Calculated properties

| compound | symmetry | case | method | remark | density of states N(E) averaged over approximately E$_F$ ± 0.4 eV [states/eV per atom] |
|---|---|---|---|---|---|
| CoGeNiSi | No. 25 | Cu on the Ni site (Cu$_{\mathrm{Ni}}$), 25% Cu doping | PBEsol | doubtful: the average over energy may be far from the value at the Fermi level itself, and can even change the other way | 0.485 |